Formula & System & Method & Remark & Result \\
\hline
Si₂H₆* → SiH₃SiH₂* + H* on Ru/Si-terminated CsCl-type RuSi(110) with 7.2 Cl/nm² preadsorbed & A = 0.97 nm² & RPBE//rev-vdW-DF2 & the surface itself rearranges; an adsorbate has partly split; the layer rearranges into a higher form than its reference, and a lower one may exist & reverse activation barrier from the separately adsorbed products 0.37 eV \\
reaction SiCl* → Cl* + Si* on Si-terminated tetragonal WSi2(112) precovered with 14.5 Si per nm² & A = 1.24 nm² & optB88-vdW//rev-vdW-DF2 & the same calculation in rev-vdW-DF2 missed its lab check on clean surfaces' barriers; the surface itself rearranges; the search may have missed a lower arrangement of the layer & reverse activation barrier from the separately adsorbed products 1.27 eV; energy of the transition state less that on the clean surface, both relative to the gas 0.13 eV \\
dissociation of MoOCl* into MoO* and Cl* on the Si-terminated Mo₃Si(110) surface precovered with 14.8 Si atoms/nm² & A = 1.35 nm² & r2SCAN+rVV10//rev-vdW-DF2 & the same calculation in rev-vdW-DF2 missed its lab check on clean surfaces' barriers; the surface itself rearranges; an adsorbed state may be short-lived; the layer rearranges into a higher form than its reference, and a lower one may exist; the layer has a lower arrangement that the search missed & reverse activation barrier from the separately adsorbed products 0.09 eV \\
reaction RuO(cymene)* → Ru(cymene)* + O* on Ru(10-15) precovered with 8.9 O per nm² & 1.69 nm² cell, cymene: p-cymene & RPBE//rev-vdW-DF2 & the layer rearranges into a lower form than its reference; the layer has a lower arrangement that the search missed; the search may have missed a lower arrangement of the layer; the top lies below the separated reactants or products & reverse activation barrier from the separately adsorbed products 0.64 eV \\
surface reaction SiH₃Cl* → SiH₂Cl* + H* on silicon-terminated tetragonal MoSi₂(112) precovered with 1.8 C₆H₆/nm² & A = 1.65 nm² & r2SCAN+rVV10//rev-vdW-DF2 & the same calculation in rev-vdW-DF2 missed its lab check on clean surfaces' barriers; an adsorbed state may be short-lived; DFT didn't follow the whole path & reverse activation barrier from the separately adsorbed products 1.17 eV \\
reaction Si₃H₈* → SiH₃SiH₂SiH₂* + H* on Co/Si-terminated CoSi(100) precovered with 1.9 (EtCp) per nm² & A = 1.56 nm² & optB88-vdW//rev-vdW-DF2 & the same calculation in rev-vdW-DF2 missed its lab check on clean surfaces' barriers; the barrier may be too low, as DFT didn't follow the whole path & reverse activation barrier from the separately adsorbed products 0.98 eV; energy of the transition state relative to the gas-phase reactant -2.16 eV \\
Si₂H₆* scission to SiH₃SiH₂* + H* over Ni-terminated δ-phase Ni₂Si (100) (lattice axes b < a < c) carrying 5.7 preadsorbed CO per nm² & A = 1.05 nm² & rev-vdW-DF2 & this method missed its lab check on clean surfaces' barriers; the layer rearranges into a higher form than its reference, and a lower one may exist & reverse activation barrier from the separately adsorbed products 0.35 eV \\
H loss from N(CH₃)₂* to give CH₃NCH₂* and H* on the Si-terminated (101̄2) facet of NbSi₂ already carrying 5.9 N adatoms per nm² & A = 1.53 nm² & optB88-vdW//rev-vdW-DF2 & the same calculation in rev-vdW-DF2 missed its lab check on clean surfaces' barriers; the surface itself rearranges; the layer rearranges into a lower form than its reference; the layer has a lower arrangement that the search missed; the barrier may be too low, as DFT didn't follow the whole path & reverse activation barrier from the separately adsorbed products 1.20 eV \\
SiH₂I₂* dissociation to SiH₂I* and I* on N(CH₃)₂-precovered (3.7 nm⁻²), Si-terminated C54-TiSi₂(111) & A = 1.36 nm² & r2SCAN+rVV10//rev-vdW-DF2 & the same calculation in rev-vdW-DF2 missed its lab check on clean surfaces' barriers; the layer rearranges into a higher form than its reference, and a lower one may exist & reverse activation barrier from the separately adsorbed products 1.18 eV \\
the reaction SiH3Cl* → SiH2Cl* + H* on Si-terminated CoSi2(111) precovered with 2.7 Me-amd per nm² & 1.49 nm² cell, Me-amd: N,N'-dimethylacetamidinate & optB88-vdW//rev-vdW-DF2 & the same calculation in rev-vdW-DF2 missed its lab check on clean surfaces' barriers; the layer rearranges into a lower form than its reference; the layer has a lower arrangement that the search missed; DFT didn't follow the whole path & reverse activation barrier from the separately adsorbed products 1.43 eV \\
N₂H₄(ads) → NH₂NH(ads) + H(ads) on Ir(111) at a CH₂CHCH₂ precoverage of 2.9 nm⁻² & A = 1.03 nm² & rev-vdW-DF2 & this method missed its lab check on clean surfaces' barriers; the layer rearranges into a higher form than its reference, and a lower one may exist & reverse activation barrier from the separately adsorbed products 1.09 eV \\
the reaction NiCl2* → NiCl* + Cl* on Si-terminated NiSi2(111) precovered with 15.6 Si per nm² & 1.15 nm² cell & rev-vdW-DF2 & this method missed its lab check on clean surfaces' barriers; an adsorbed state may be short-lived & reverse activation barrier from the separately adsorbed products 0.42 eV \\
SiH₃CH₃* → SiH₂CH₃* + H* on Si-precovered Ni/Si-terminated NiSi(111) (2.6 Si/nm²) & A = 1.16 nm² & RPBE//rev-vdW-DF2 & - & reverse activation barrier from the separately adsorbed products 1.29 eV; energy of the transition state relative to the gas-phase reactant 0.73 eV; energy of the transition state less that on the clean surface, both relative to the gas 0.25 eV \\